Calculated properties

Compound  System  Functional  Remark  Result
V_O with H and F added, near the amorphous SiO2/amorphous InGaZnO4 interface  3.3 Å into the amorphous InGaZnO4 from interface 1  DFT (r2SCAN)  one site in one model; includes a wider rearrangement of the stack; a lower structure may be missing; not checked against measurements  Eb relative to isolated H and F atoms (positive if bound), charge state q = +2 before and after binding 7.70 eV; atomic binding energy of H plus F (positive if bound), EF at the VBM of amorphous InGaZnO4 7.70 eV; binding energy of one H and one F atom with respect to free atoms, positive for bound, Fermi level at the middle of the amorphous InGaZnO4 band gap 7.70 eV; binding energy relative to a free H atom and a free F atom (positive if bound), Fermi level at the CBM of amorphous InGaZnO4 7.70 eV
O vacancy with added H and F near the interface of monoclinic HfO2(001) on amorphous SiO2  0.2 Å into the monoclinic HfO2 from interface 1  HISS  one site in one model; the defect moves or rebonds away from this site; includes a wider rearrangement of the stack; not checked against measurements  Eb relative to isolated H and F atoms (positive if bound), charge state q = +2 before and after binding 6.12 eV; binding energy (positive if bound) relative to a free H atom and a free F atom (Fermi level at the VBM of monoclinic HfO2) 6.12 eV; binding energy (positive if bound) relative to a free H atom and a free F atom (Fermi level at mid-gap of monoclinic HfO2) 6.12 eV